- Sr₂NiCuAs₂ in P6̄m2, No. 187, neutral interstitial carbon atom (Cᵢ), 24-atom cell, from the pure elements: r2SCAN meta-GGA (remark: doubtful) defect formation enthalpy ΔHf 2.5 eV
- Sc₂SbBi in R3̄m, No. 166, neutral scandium vacancy (V_{Sc}), 28-atom cell, from the pure elements: WC (remark: doubtful: it includes the strain energy of another functional's geometry) defect formation enthalpy ΔHf 3.4 eV
- BaAuCu in P-6m2, neutral Au vacancy, 24-atom cell, from the pure elements: HSE06 hybrid DFT (remark: doubtful: it includes the strain energy of another functional's geometry) defect formation enthalpy ΔHf 1.5 eV
- Ga₇PAs₅Sb in Cm, No. 8, neutral gallium-on-arsenic antisite defect (Ga_{As}) (site 3 of 5), 42-atom cell, from the pure elements: PBEsol+D3 (remark: doubtful: it includes the strain energy of another functional's geometry) defect formation enthalpy ΔHf 1.8 eV
- KTlTeSe4 in Cm, neutral K vacancy, 28-atom cell, from the pure elements: SevenNet-l3i5 (machine-learned potential) defect formation enthalpy ΔHf 2.2 eV
- SrNiSi in P4/nmm, No. 129, neutral interstitial nickel (Niᵢ), 24-atom cell, from the pure elements: rMS-RPBEl (remark: doubtful: it includes the strain energy of another functional's geometry) defect formation enthalpy ΔHf 0.7 eV
- Yb₃Cu₄Si₄ in C2/m, No. 12, neutral ytterbium-on-copper antisite defect (Yb_{Cu}), 33-atom cell, from the pure elements: DFT (PBEsol) defect formation enthalpy ΔHf 1.2 eV
- TaNi3 in Pm-3n, neutral Ni vacancy, 32-atom cell, Ni-rich: DFT (PBEsol) defect formation enthalpy ΔHf 1.5 eV
- Hf₆C₃N₂O in P1̄, No. 2, neutral nitrogen-on-carbon antisite defect (N_{C}) (site 1 of 2), 36-atom cell, from the pure elements: r2SCAN meta-GGA defect formation enthalpy ΔHf -1.1 eV
- Mg6In8Ga in R-3, neutral In vacancy (next to 1 Ga, 7 In and 5 Mg), 30-atom cell, from the pure elements: DFT-LDA (remark: doubtful: it includes the strain energy of another functional's geometry) defect formation enthalpy ΔHf 0.5 eV
- PdAgO₂ in P2/m, No. 10, neutral palladium vacancy (V_{Pd}) (6-fold site), 24-atom cell, from the pure elements: PET-MAD-S 1.6 (machine-learned potential) defect formation enthalpy ΔHf 4.3 eV
- Mo3ReS4Se4 in Pmm2, neutral Se-on-Mo antisite (site 3 of 3), 24-atom cell, from the pure elements: r²SCAN+D3(BJ) defect formation enthalpy ΔHf 6.0 eV
- Ta5Mo3 in P4/mmm, neutral Mo-on-Ta antisite (site 3 of 3), 32-atom cell, Mo-rich: DFT-LDA (remark: doubtful: it includes the strain energy of another functional's geometry) defect formation enthalpy ΔHf -0.2 eV
- Ti3MoRuCo in P4mm, neutral Co-on-Ru antisite, 24-atom cell, from the pure elements: rMS-RPBEl (remark: doubtful: it includes the strain energy of another functional's geometry) defect formation enthalpy ΔHf 0.8 eV
- ordered Ge₀.₁₂₅Si₀.₈₇₅ in Pmma, No. 51, neutral silicon-on-germanium antisite defect (Si_{Ge}), 32-atom cell, Si-rich: HSE06 hybrid DFT (remark: doubtful: it includes the strain energy of another functional's geometry) defect formation enthalpy ΔHf 0.0 eV
- ScCu₂Al₃ in P6/mmm, No. 191, neutral scandium-on-copper antisite defect (Sc_{Cu}), 36-atom cell, from the pure elements: r2SCAN meta-GGA defect formation enthalpy ΔHf 2.0 eV
- ZrGe₅N₈ in I4̄, No. 82, neutral germanium vacancy (V_{Ge}) (site 1 of 2), 28-atom cell, from the pure elements: r²SCAN+D3(BJ) (remark: doubtful: it includes the strain energy of another functional's geometry) defect formation enthalpy ΔHf 7.8 eV
- MgHfO₃ in R3̄, No. 148, neutral interstitial hafnium (Hfᵢ), 40-atom cell, from the pure elements: DFT-LDA (remark: doubtful: it includes the strain energy of another functional's geometry) defect formation enthalpy ΔHf 5.3 eV
- Ga6PSb5 in Pm, neutral Ga vacancy (site 2 of 6), 24-atom cell, from the pure elements: PET-OMat-S (machine-learned potential) defect formation enthalpy ΔHf 2.2 eV
- InBiSe₂ in R3m, No. 160, neutral interstitial bismuth (Biᵢ), 28-atom cell, from the pure elements: MACE-MPA-0 (machine-learned potential) defect formation enthalpy ΔHf 0.8 eV
- Au14AgAl in P4/mmm, neutral Ag-on-Au antisite (site 4 of 5), 32-atom cell, from the pure elements: r2SCAN meta-GGA defect formation enthalpy ΔHf -0.1 eV
- Ti₂PdSi₂ in P4/mbm, No. 127, neutral titanium vacancy (V_{Ti}), 30-atom cell, from the pure elements: r2SCAN meta-GGA defect formation enthalpy ΔHf 2.7 eV
- pyrite PtP₂, neutral phosphorus vacancy (V_{P}), 24-atom cell, P-rich: DFT (PBEsol) defect formation enthalpy ΔHf 3.8 eV
- NaSrRhF₆ in P312, No. 149, neutral interstitial oxygen atom (Oᵢ), 27-atom cell, from the pure elements: HSE06 hybrid DFT defect formation enthalpy ΔHf 2.2 eV
- Nb₂FePtSn₂ in I4̄2d, No. 122, neutral niobium-on-iron antisite defect (Nb_{Fe}), 24-atom cell, from the pure elements: vdW-DF-cx (remark: doubtful: it includes the strain energy of another functional's geometry) defect formation enthalpy ΔHf 3.8 eV
- Ru₅Rh in R32, No. 155, neutral interstitial carbon atom (Cᵢ), 24-atom cell, Ru-rich: HSE06 hybrid DFT (remark: doubtful: it includes the strain energy of another functional's geometry) defect formation enthalpy ΔHf 1.7 eV
- Sr₆PtBi₂ in P6̄2m, No. 189, neutral platinum-on-bismuth antisite defect (Pt_{Bi}), 27-atom cell, from the pure elements: DFT (PBEsol) defect formation enthalpy ΔHf 0.9 eV
- HfNi9Si2 in P4/mmm, neutral Hf vacancy, 48-atom cell, from the pure elements: PET-OMat-S (machine-learned potential) defect formation enthalpy ΔHf 3.9 eV
- Y₂Pt₈P in Cm, No. 8, neutral platinum vacancy (V_{Pt}) (site 5 of 5), 33-atom cell, from the pure elements: HSE06 hybrid DFT (remark: doubtful: it includes the strain energy of another functional's geometry) defect formation enthalpy ΔHf 2.0 eV
- In₇Te in Fm3̄m, No. 225, neutral indium-on-tellurium antisite defect (In_{Te}), 32-atom cell, Te-rich: PET-MAD-S 1.6 (machine-learned potential) defect formation enthalpy ΔHf 0.7 eV
- ZrSnPt₂S₈ in P3m1, No. 156, neutral sulfur vacancy (V_{S}) (site 5 of 8), 36-atom cell, from the pure elements: revTPSS (remark: doubtful: it includes the strain energy of another functional's geometry) defect formation enthalpy ΔHf 1.9 eV
- ScPdAuZn in F4̄3m, No. 216, neutral palladium-on-zinc antisite defect (Pd_{Zn}), 32-atom cell, from the pure elements: HSE06 hybrid DFT (remark: doubtful: it includes the strain energy of another functional's geometry) defect formation enthalpy ΔHf -0.2 eV